Relaxed structures from a DFT study of interstitial O near the interface of SiO2 on 4H-SiC(1-100)

They can include metastable forms and reference structures, such as a clean host or a free molecule. Learned potentials proposed many of the starting structures, and made any amorphous part.

A periodic cell (C80H4O70Si112, charge -2), relaxed in r2SCAN:
266
Lattice="12.3112 0 0 0 10.0772 0 -0.1149 0.7693 25.09" pbc="T T T"
Si 4.554 5.262 0.12
C 4.651 7.19 0.134
Si 7.651 5.139 0.161
C 7.785 7.04 0.217
C 1.537 7.181 0.228
H 3.087 10.021 0.179
Si 10.781 5.126 0.34
Si 1.508 5.295 0.32
C 10.777 7.018 0.35
Si 6.15 2.618 1.049
C 6.1 4.53 1.01
Si 3.068 2.762 1.11
C 9.189 4.513 1.118
Si 3.111 7.754 1.114
Si 6.199 7.802 1.06
Si 0.025 2.646 1.173
Si 9.221 2.666 1.218
C 0.02 4.53 1.184
C 3.068 4.663 1.167
Si 9.245 7.734 1.19
Si 0.008 7.752 1.161
C 3.086 9.615 1.201
C 6.181 9.59 1.248
C 9.251 9.62 1.207
C 12.288 9.63 1.209
Si 7.652 0.141 2.039
Si 1.553 0.179 2.045
Si 4.676 0.156 1.989
C 1.57 2.076 2.038
C 4.6 2.07 1.957
C 7.669 2.053 2.04
Si 10.765 0.165 2.107
C 10.784 2.063 2.078
Si 6.14 5.183 2.842
Si 0.002 5.191 2.947
Si 3.085 5.235 2.93
Si 9.21 5.188 2.901
C 0.007 7.09 2.932
C 3.09 7.122 2.91
C 6.179 7.064 2.861
C 9.242 7.083 2.946
Si 1.553 2.693 3.812
Si 4.613 2.68 3.756
Si 7.682 2.675 3.795
Si 10.774 2.687 3.832
C 1.546 4.585 3.837
C 4.616 4.571 3.791
C 7.676 4.563 3.787
C 10.759 4.575 3.818
Si 1.55 7.734 3.809
Si 4.645 7.738 3.769
Si 7.688 7.719 3.795
Si 10.779 7.716 3.826
C 1.537 9.621 3.827
C 4.613 9.625 3.819
C 7.715 9.606 3.848
C 10.777 9.604 3.865
Si 0.007 0.17 4.72
Si 3.087 0.165 4.697
Si 6.158 0.161 4.686
Si 9.232 0.161 4.726
C 0.007 2.069 4.712
C 3.085 2.064 4.689
C 6.145 2.059 4.676
C 9.231 2.061 4.711
Si 1.537 5.216 5.606
Si 4.62 5.21 5.562
Si 7.686 5.209 5.564
Si 10.764 5.213 5.59
C 1.54 7.11 5.602
C 4.624 7.107 5.569
C 7.698 7.101 5.585
C 10.777 7.103 5.607
Si 6.152 2.689 6.439
Si -0.004 2.697 6.479
Si 3.078 2.693 6.456
Si 9.234 2.693 6.478
C -0.014 4.587 6.496
C 3.083 4.585 6.489
C 6.149 4.578 6.457
C 9.229 4.583 6.479
Si -0.001 7.733 6.495
Si 3.088 7.732 6.472
Si 6.162 7.732 6.459
Si 9.234 7.732 6.48
C 0.001 9.62 6.501
C 3.072 9.62 6.486
C 6.16 9.62 6.477
C 9.245 9.621 6.507
C 4.619 2.069 7.325
C 7.689 2.071 7.35
Si 4.618 10.249 7.346
C 1.53 2.072 7.356
C 10.777 2.08 7.393
Si 1.537 10.253 7.375
Si 7.698 10.253 7.362
Si 10.78 10.257 7.391
Si 6.148 5.217 8.223
C 6.168 7.11 8.237
Si -0.023 5.22 8.277
Si 3.082 5.216 8.272
Si 9.23 5.222 8.257
C -0.011 7.113 8.287
C 3.084 7.111 8.266
C 9.237 7.115 8.264
Si 1.518 2.694 9.124
Si 4.62 2.701 9.076
Si 7.685 2.705 9.116
C 1.518 4.585 9.146
C 7.678 4.592 9.102
Si 4.644 7.728 9.132
Si 7.699 7.745 9.14
C 4.62 9.613 9.12
C 7.703 9.632 9.141
Si 10.776 2.71 9.178
C 4.635 4.59 9.166
C 10.75 4.602 9.21
Si 1.539 7.739 9.153
Si 10.756 7.745 9.18
C 1.529 9.626 9.159
C 10.784 9.634 9.175
C 3.082 2.047 9.922
C 6.132 2.073 9.967
C 9.218 2.081 10.016
Si 3.086 10.226 10.012
Si 6.151 10.265 9.989
Si 9.241 10.274 10.038
C 0.013 2.095 10.102
Si 0.004 10.266 10.083
Si 1.51 5.236 10.913
Si 7.663 5.237 10.854
C 1.54 7.128 10.937
C 4.681 7.115 10.918
C 7.7 7.137 10.924
Si 4.672 5.22 10.982
Si 10.739 5.259 11.019
C 10.734 7.152 10.992
Si 3.065 2.704 11.623
Si 6.088 2.686 11.726
C 3.059 4.593 11.745
Si 9.227 2.697 11.787
C 9.137 4.572 11.785
Si 3.133 7.703 11.776
Si -0.012 7.761 11.821
Si 6.189 7.803 11.808
C 3.096 9.574 11.803
C 6.156 9.679 11.754
C 9.245 9.7 11.826
Si 0.01 2.762 11.914
C 6.226 4.558 11.88
C -0.017 4.652 11.913
Si 9.194 7.822 11.866
C 0.005 9.627 11.883
C 1.633 2.058 12.649
C 4.538 2.096 12.62
C 7.628 2.121 12.629
C 10.757 2.106 12.692
Si 1.586 10.23 12.698
Si 4.616 10.281 12.661
Si 7.671 10.333 12.656
Si 10.785 10.314 12.773
O 8.715 4.941 13.162
O 3.313 6.937 13.232
O 12.245 7.092 13.321
O 6.383 7.476 13.428
Si 3.013 5.346 13.451
O 8.976 7.566 13.491
Si 7.176 4.45 13.579
Si 0.095 5.486 13.615
H 10.691 2.489 13.72
O 7.336 2.824 13.889
O 2.136 2.534 13.951
H 4.656 9.816 14.064
Si 3.778 2.79 14.16
O 1.587 5.263 14.186
O 7.615 9.718 14.162
O 1.732 9.753 14.237
O 4.022 4.419 14.328
Si 7.645 8.086 14.306
O 10.865 9.913 14.347
O 11.403 4.977 14.75
O 6.691 5.077 14.953
O 4.17 2.138 15.557
Si 1.743 9.074 15.706
O 2.765 7.802 15.753
O 7.556 7.819 15.881
Si 11.122 9.532 15.909
O 0.199 8.682 16.027
Si 11.192 4.776 16.364
O 5.09 6.454 16.439
O 9.842 8.757 16.444
Si 6.161 5.205 16.498
O 10.757 3.227 16.588
O 10.005 5.743 16.803
Si 3.984 7.549 16.824
O 2.289 10.165 16.785
O 11.276 0.737 16.853
Si 4.125 2.887 17.006
O 5.374 3.886 17.046
O 0.334 4.955 17.13
Si 8.424 8.435 17.148
O 4.615 9.048 17.108
O 2.79 3.779 17.219
O 7.433 5.303 17.429
Si 11.38 2.138 17.608
O 0.644 2.454 17.832
O 7.676 9.723 17.844
Si 3.594 10.165 17.767
Si 1.329 3.917 17.908
O 4.169 1.589 17.993
Si 8.909 5.712 18.084
O 3.227 7.094 18.186
O 8.616 7.335 18.286
O 10.678 2.183 19.051
O 3.191 9.559 19.218
O 9.411 4.896 19.286
Si 7.884 10.084 19.436
O 1.538 4.306 19.462
Si 3.258 7.962 19.557
O 9.468 9.713 19.588
O 7.637 1.586 19.825
O 4.676 7.628 20.234
O 6.893 9.137 20.343
O 1.947 7.562 20.375
O 11.593 8.147 20.386
Si 10.908 2.147 20.656
Si 10.557 9.362 20.727
Si 0.922 4.308 20.961
O 11.426 10.707 20.999
O 12.084 3.171 21.133
Si 0.518 7.354 21.094
Si 6.034 7.945 21.052
Si 7.895 2.561 21.155
O 0.26 5.766 21.204
O 6.879 6.588 21.225
O 9.494 2.326 21.449
O 7.74 4.173 21.364
O 2.21 4.034 21.977
O 9.579 9.004 21.959
O 6.689 2.043 22.135
Si 7.83 5.603 22.097
O 9.243 6.426 22.302
O 5.523 8.308 22.532
O 0.668 7.978 22.565
Si 9.346 7.871 23.053
O 3.015 9.024 23.129
Si 2.672 4.47 23.472
Si 6.382 1.489 23.634
Si 1.486 8.824 23.643
Si 4.571 8.998 23.615
O 5.101 10.553 23.629
O 4.04 5.382 23.708
O 7.38 5.436 23.685
O 0.869 10.345 23.712
O 7.819 0.754 23.88
O 10.592 0.829 23.923
O 1.426 5.419 23.916
O 7.986 8.189 23.909
H 10.732 5.467 24.023
O 10.643 8.094 24.017
Si 12.062 1.041 24.588
Si 9.168 1.147 24.639
O 6.089 2.769 24.614
O 2.843 3.237 24.557
O -0.045 2.664 24.781
O 9.146 2.78 24.813

A periodic cell (C80H4O70Si112, charge -2), relaxed in r2SCAN:
266
Lattice="12.3112 0 0 0 10.0772 0 -0.1149 0.7693 25.09" pbc="T T T"
Si 7.587 5.159 0.199
Si 4.513 5.282 0.181
C 1.449 7.178 0.219
C 4.583 7.188 0.162
H 3.018 10.02 0.171
Si 10.701 5.164 0.305
Si 1.445 5.292 0.298
C 7.707 7.048 0.304
C 10.65 7.049 0.344
Si 6.067 2.691 1.149
Si 12.262 2.656 1.147
Si 3 2.784 1.115
C 9.129 4.532 1.137
C 6.039 4.565 1.087
Si 12.215 7.75 1.138
Si 3.026 7.756 1.102
Si 6.13 7.752 1.092
Si 9.159 2.698 1.229
C 12.262 4.542 1.162
C 3.003 4.675 1.185
Si 9.167 7.74 1.224
C 3.013 9.626 1.197
C 6.139 9.647 1.176
C 9.162 9.648 1.187
C 12.201 9.635 1.181
Si 1.464 0.19 2.023
Si 4.566 0.196 2.017
C 1.498 2.087 2.027
C 4.517 2.095 2.015
Si 7.639 0.183 2.088
Si 10.693 0.179 2.085
C 7.607 2.081 2.08
C 10.72 2.075 2.078
Si 3.017 5.25 2.94
Si 6.081 5.213 2.884
Si 9.157 5.211 2.909
Si 12.252 5.201 2.928
C 3.024 7.138 2.914
C 6.107 7.111 2.898
C 12.252 7.101 2.928
C 9.18 7.103 2.991
Si 1.486 2.706 3.806
Si 4.541 2.707 3.796
Si 7.627 2.704 3.827
Si 10.719 2.702 3.829
C 1.482 4.596 3.84
C 4.553 4.596 3.817
C 7.621 4.591 3.812
C 10.706 4.588 3.82
Si 1.481 7.744 3.803
Si 4.57 7.748 3.788
Si 7.636 7.729 3.823
Si 10.723 7.727 3.833
C 1.473 9.634 3.816
C 4.567 9.638 3.811
C 7.644 9.62 3.856
C 10.713 9.618 3.855
Si 3.02 0.182 4.691
Si 6.099 0.184 4.704
Si 9.182 0.178 4.729
Si 12.256 0.182 4.714
C 3.015 2.079 4.705
C 6.086 2.079 4.697
C 9.179 2.077 4.723
C 12.259 2.08 4.714
Si 1.483 5.226 5.607
Si 4.564 5.226 5.583
Si 7.639 5.225 5.585
Si 10.719 5.224 5.59
C 1.489 7.121 5.604
C 4.571 7.123 5.586
C 7.646 7.117 5.609
C 10.732 7.115 5.619
Si 3.019 2.705 6.469
Si 6.102 2.704 6.457
Si 9.19 2.705 6.488
Si 12.257 2.707 6.481
C 3.029 4.595 6.501
C 6.099 4.591 6.471
C 9.187 4.595 6.487
C 12.25 4.596 6.502
Si 3.035 7.741 6.48
Si 6.111 7.744 6.476
Si 9.191 7.742 6.491
Si 12.264 7.742 6.5
C 3.025 9.631 6.481
C 6.111 9.632 6.486
C 9.196 9.631 6.509
C 12.263 9.631 6.499
C 4.566 2.078 7.332
C 1.476 2.081 7.366
C 7.645 2.08 7.356
C 10.733 2.088 7.401
Si 1.488 10.263 7.374
Si 4.569 10.259 7.352
Si 7.654 10.263 7.369
Si 10.736 10.266 7.395
Si 6.108 5.225 8.234
Si 3.038 5.224 8.282
Si 9.196 5.229 8.262
Si 12.249 5.227 8.28
C 3.047 7.119 8.275
C 6.129 7.117 8.252
C 9.201 7.122 8.275
C 12.264 7.12 8.292
Si 1.474 2.7 9.132
Si 4.578 2.706 9.082
Si 7.651 2.708 9.12
C 7.643 4.596 9.101
Si 4.609 7.733 9.146
C 4.584 9.618 9.125
C 7.67 9.635 9.148
Si 10.741 2.715 9.187
C 1.476 4.59 9.157
C 4.595 4.595 9.172
C 10.717 4.607 9.215
Si 1.503 7.745 9.156
Si 7.664 7.749 9.152
Si 10.723 7.75 9.185
C 1.491 9.632 9.159
C 10.75 9.64 9.181
C 3.039 2.051 9.922
C 6.098 2.072 9.96
C 9.185 2.081 10.023
Si 3.05 10.23 10.011
Si 6.119 10.265 9.995
Si 9.21 10.275 10.048
C -0.025 2.102 10.12
Si -0.027 10.274 10.091
Si 7.642 5.237 10.846
Si 1.477 5.239 10.924
C 1.515 7.13 10.936
C 4.66 7.116 10.937
C 7.677 7.136 10.938
Si 4.641 5.222 10.985
Si 10.716 5.26 11.021
C 10.712 7.154 10.996
Si 3.031 2.703 11.62
Si 6.064 2.679 11.713
C 3.027 4.592 11.75
Si 9.206 2.687 11.793
C 9.119 4.563 11.772
Si 3.106 7.702 11.78
Si -0.03 7.771 11.814
Si 6.174 7.803 11.839
C 3.075 9.572 11.795
C 6.137 9.677 11.762
C 9.225 9.697 11.839
Si -0.018 2.759 11.941
C 6.204 4.552 11.861
C -0.05 4.655 11.938
Si 9.176 7.82 11.873
C -0.01 9.632 11.891
C 4.514 2.093 12.588
C 7.601 2.117 12.627
C 1.614 2.053 12.668
C 10.729 2.091 12.722
Si 1.581 10.223 12.713
Si 4.593 10.28 12.655
Si 7.65 10.328 12.672
Si 10.771 10.293 12.8
O 8.701 4.94 13.145
O 3.273 6.933 13.235
O 12.244 7.116 13.316
Si 7.158 4.448 13.53
Si 2.989 5.34 13.459
O 6.394 7.499 13.465
O 8.983 7.562 13.499
Si 0.077 5.52 13.628
H 10.655 2.478 13.749
O 7.307 2.832 13.881
O 2.137 2.53 13.964
Si 3.785 2.781 14.134
H 4.635 9.823 14.058
O 1.561 5.249 14.198
O 1.797 9.728 14.239
O 7.619 9.721 14.183
O 4.018 4.411 14.313
Si 7.673 8.09 14.344
O 10.879 9.83 14.363
O 11.376 5.127 14.813
O 6.674 5.126 14.871
O 4.277 2.086 15.475
Si 1.861 9.017 15.701
O 2.883 7.751 15.778
O 7.704 7.814 15.925
Si 11.26 9.386 15.89
O 0.332 8.539 15.957
O 11.076 3.083 16.375
Si 11.362 4.679 16.376
Si 6.176 5.182 16.412
O 5.16 6.438 16.452
O 10.071 8.537 16.521
O 11.507 0.598 16.814
O 2.377 10.113 16.783
Si 4.256 2.844 16.915
Si 4.087 7.556 16.881
O 2.986 3.84 17.017
O 5.53 3.808 16.965
O 0.495 4.914 17.109
O 10.177 5.428 17.145
O 4.723 9.064 17.074
Si 8.609 8.371 17.211
O 7.507 5.26 17.265
Si 11.72 2.039 17.44
O 0.97 2.406 17.665
Si 1.582 3.904 17.8
O 8.04 9.761 17.811
Si 3.693 10.153 17.771
O 4.242 1.598 17.939
Si 8.848 5.562 18.075
O 3.401 7.137 18.274
O 8.726 7.179 18.334
O 11.043 2.247 18.876
O 8.932 4.451 19.248
O 3.325 9.597 19.231
O 1.913 4.306 19.321
Si 8.073 10.256 19.427
O 7.999 1.858 19.696
Si 3.596 8.023 19.655
O 9.633 9.795 19.694
O 6.787 9.505 20.039
O 12.024 8.295 20.075
O 5.057 7.798 20.181
Si 8.608 3.263 20.361
Si 11.338 2.206 20.481
O 2.326 7.604 20.56
Si 10.881 9.367 20.645
Si 1.271 4.391 20.81
O 11.692 0.696 20.904
O 0.241 3.161 20.946
O 0.498 5.81 20.923
Si 0.775 7.42 20.966
O 9.978 2.796 21.107
O 6.796 6.469 21.228
Si 6.47 8.158 21.155
O 7.809 4.077 21.528
O 7.957 8.583 21.801
O 2.464 4.171 21.922
O 10.333 8.723 21.949
Si 7.743 5.596 22.191
O 9.151 6.377 22.454
O 0.65 7.9 22.503
O 5.474 8.363 22.501
Si 9.116 8.02 22.842
O 2.92 8.996 23.158
Si 2.735 4.513 23.478
Si 1.379 8.788 23.611
Si 4.486 8.919 23.578
O 0.73 10.301 23.676
O 4.078 5.414 23.771
O 7.221 5.41 23.765
O 4.918 10.507 23.767
O 7.61 0.928 23.863
O 10.456 0.898 23.87
O 1.435 5.406 23.896
H 10.673 5.471 24.005
O 10.411 8.194 24.07
O 7.849 8.274 24.061
Si 11.941 1.031 24.543
Si 6.139 1.109 24.558
Si 9.036 1.195 24.597
O 2.834 3.261 24.561
O 5.919 2.719 24.772
O 12.193 2.651 24.767
O 9.055 2.819 24.831

A periodic cell (C80H4O70Si112), relaxed in r2SCAN:
266
Lattice="12.3112 0 0 0 10.0772 0 -0.1149 0.7693 25.09" pbc="T T T"
Si 7.638 5.145 0.199
Si 4.538 5.231 0.193
C 7.771 7.046 0.239
C 4.622 7.119 0.238
C 1.526 7.184 0.248
H 3.004 10.014 0.201
Si 10.76 5.135 0.339
Si 1.498 5.286 0.305
C 10.761 7.029 0.35
Si 6.128 2.669 1.106
Si 3.031 2.761 1.114
C 9.168 4.533 1.134
C 6.09 4.556 1.074
Si 6.168 7.639 1.144
C 6.019 9.508 1.128
C 9.179 9.651 1.095
Si -0.005 2.655 1.165
Si 9.204 2.692 1.222
C 0.001 4.538 1.172
C 3.04 4.651 1.194
Si 3.063 7.731 1.176
Si 9.229 7.751 1.183
Si 12.296 7.756 1.17
C 3.013 9.605 1.219
C 12.229 9.635 1.185
Si 4.535 0.182 2.042
Si 7.636 0.174 1.96
C 1.534 2.074 2.036
C 4.569 2.073 1.974
C 7.642 2.06 2.043
Si 1.478 0.182 2.053
Si 10.708 0.181 2.066
C 10.753 2.074 2.073
Si 6.117 5.173 2.897
Si 9.19 5.201 2.914
Si 12.288 5.194 2.945
C 3.055 7.114 2.95
C 6.153 7.063 2.917
C 9.216 7.101 2.94
C 12.291 7.095 2.936
Si 3.048 5.226 2.956
Si 1.515 2.694 3.817
Si 4.577 2.686 3.784
Si 7.657 2.677 3.813
Si 10.745 2.692 3.833
C 1.512 4.583 3.845
C 4.586 4.572 3.812
C 7.657 4.565 3.801
C 10.734 4.581 3.815
Si 1.509 7.733 3.835
Si 4.6 7.727 3.809
Si 7.673 7.717 3.811
Si 10.751 7.722 3.829
C 1.489 9.621 3.828
C 4.583 9.619 3.813
C 7.634 9.607 3.761
C 10.723 9.61 3.828
Si 3.036 0.169 4.705
Si 6.12 0.171 4.687
Si 9.185 0.168 4.692
Si 12.267 0.174 4.716
C 3.048 2.064 4.694
C 6.116 2.062 4.68
C 9.2 2.062 4.707
C 12.282 2.07 4.71
Si 1.505 5.214 5.619
Si 4.588 5.208 5.588
Si 7.664 5.209 5.582
Si 10.739 5.215 5.594
C 1.508 7.108 5.615
C 4.596 7.106 5.588
C 7.673 7.106 5.588
C 10.748 7.107 5.604
Si 3.044 2.693 6.468
Si 6.125 2.691 6.452
Si 9.207 2.693 6.484
Si 12.275 2.697 6.483
C 3.051 4.583 6.497
C 6.123 4.579 6.462
C 9.207 4.583 6.479
C 12.268 4.586 6.498
Si 3.055 7.729 6.49
Si 6.137 7.732 6.474
Si 9.208 7.733 6.486
Si 12.277 7.732 6.504
C 3.042 9.618 6.481
C 6.132 9.62 6.465
C 9.199 9.621 6.475
C 12.272 9.62 6.491
C 4.589 2.067 7.323
C 7.663 2.07 7.348
Si 4.589 10.249 7.348
C 1.496 2.07 7.356
C 10.747 2.078 7.391
Si 1.5 10.253 7.373
Si 7.668 10.253 7.362
Si 10.741 10.257 7.383
Si 6.123 5.216 8.233
C 6.146 7.109 8.245
Si 3.053 5.214 8.284
Si 9.209 5.22 8.26
Si 12.262 5.219 8.282
C 3.06 7.109 8.275
C 9.211 7.115 8.265
C 12.272 7.112 8.289
Si 1.487 2.692 9.127
Si 4.594 2.698 9.079
Si 7.663 2.701 9.118
C 7.657 4.589 9.094
Si 4.623 7.726 9.145
C 4.597 9.61 9.117
C 7.68 9.627 9.138
Si 10.75 2.707 9.183
C 1.489 4.582 9.151
C 4.609 4.588 9.167
C 10.728 4.599 9.208
Si 1.512 7.737 9.157
Si 7.676 7.742 9.152
Si 10.729 7.743 9.185
C 1.499 9.624 9.153
C 10.751 9.632 9.166
C 3.053 2.044 9.913
C 6.11 2.066 9.957
C 9.195 2.074 10.017
Si 3.06 10.223 10.005
Si 6.129 10.259 9.992
Si 9.215 10.268 10.044
C -0.016 2.094 10.107
Si -0.027 10.267 10.082
Si 7.649 5.232 10.842
Si 1.484 5.234 10.919
C 1.518 7.125 10.935
C 4.665 7.112 10.934
C 7.682 7.131 10.939
Si 4.65 5.218 10.983
Si 10.721 5.255 11.016
C 10.712 7.148 10.995
Si 3.037 2.699 11.613
Si 6.069 2.676 11.712
C 3.034 4.589 11.746
Si 9.211 2.684 11.789
C 9.126 4.56 11.767
Si 3.11 7.699 11.779
Si -0.03 7.763 11.813
Si 6.176 7.801 11.837
C 3.076 9.569 11.79
C 6.139 9.675 11.76
C 9.222 9.692 11.836
Si -0.014 2.753 11.928
C 6.21 4.549 11.855
C -0.044 4.649 11.927
Si 9.176 7.815 11.881
C -0.02 9.626 11.881
C 4.518 2.092 12.592
C 7.606 2.118 12.626
C 1.614 2.048 12.651
C 10.734 2.089 12.714
Si 1.57 10.219 12.688
Si 4.593 10.278 12.652
Si 7.65 10.331 12.669
Si 10.763 10.293 12.794
O 8.707 4.946 13.138
O 3.275 6.936 13.24
O 12.239 7.107 13.315
Si 7.165 4.45 13.519
Si 2.988 5.341 13.454
O 6.387 7.505 13.468
O 8.975 7.568 13.516
Si 0.078 5.508 13.615
H 10.662 2.482 13.738
O 2.127 2.523 13.95
O 7.316 2.837 13.881
Si 3.771 2.784 14.126
H 4.626 9.821 14.057
O 1.56 5.247 14.195
O 1.732 9.699 14.213
O 7.612 9.733 14.187
O 4.012 4.414 14.318
Si 7.659 8.104 14.346
O 10.829 9.842 14.37
O 11.371 5.09 14.793
O 6.677 5.137 14.858
O 4.21 2.114 15.5
Si 1.768 9.03 15.682
O 2.789 7.765 15.809
O 7.66 7.851 15.944
Si 11.192 9.451 15.908
O 0.242 8.562 15.987
Si 11.32 4.724 16.369
Si 6.124 5.214 16.372
O 5.113 6.481 16.391
O 10.989 3.144 16.491
O 9.96 8.717 16.618
O 2.296 10.166 16.723
O 11.515 0.669 16.801
Si 4.045 7.59 16.84
Si 4.194 2.901 16.921
O 5.478 3.853 16.953
O 2.943 3.913 17.089
O 0.441 4.981 17.12
O 10.119 5.527 17.072
O 4.651 9.11 17.057
O 7.423 5.324 17.276
Si 8.508 8.405 17.255
Si 11.685 2.08 17.494
O 0.924 2.48 17.726
Si 3.604 10.22 17.697
Si 1.521 3.984 17.836
O 4.177 1.64 17.938
Si 8.804 5.594 18.016
O 7.79 9.7 17.968
O 3.452 7.142 18.28
O 8.675 7.199 18.362
O 11.027 2.177 18.959
O 8.915 4.43 19.151
O 3.192 9.655 19.154
O 1.776 4.418 19.369
Si 8.028 10.282 19.505
Si 3.367 8.103 19.586
O 9.6 9.847 19.644
O 7.912 1.864 19.755
Si 8.547 3.323 20.315
O 2.043 7.661 20.358
O 4.748 7.948 20.39
O 11.678 8.221 20.489
O 7.034 9.399 20.477
Si 11.261 2.232 20.562
Si 10.649 9.452 20.805
Si 1.205 4.401 20.881
O 0.183 3.157 21.027
O 11.512 0.72 21.102
O 9.886 2.875 21.121
O 0.411 5.806 21.126
Si 0.649 7.411 21.106
Si 6.11 8.253 21.192
O 7.75 4.28 21.402
O 6.864 6.814 21.363
O 2.45 4.169 21.926
O 9.62 9.062 21.985
Si 7.766 5.723 22.168
O 9.218 6.485 22.346
O 5.359 1.505 22.385
O 0.879 7.978 22.59
O 5.637 8.664 22.692
Si 9.366 7.937 23.081
O 3.123 9.263 23.356
Si 2.764 4.487 23.476
O 7.792 1.061 23.611
Si 6.22 1.572 23.642
O 7.317 5.483 23.723
Si 1.553 8.894 23.705
O 0.836 10.363 23.709
O 4.114 5.396 23.765
O 10.556 0.894 23.861
O 1.48 5.406 23.906
Si 4.64 9.03 23.868
H 10.691 5.478 24.021
O 10.685 8.12 24.02
O 8.015 8.286 23.964
Si 9.112 1.25 24.514
Si 12.019 1.063 24.565
O 2.866 3.242 24.561
O 6.114 2.824 24.697
O 5.511 10.381 24.696
O -0.069 2.679 24.774
O 9.151 2.859 24.805
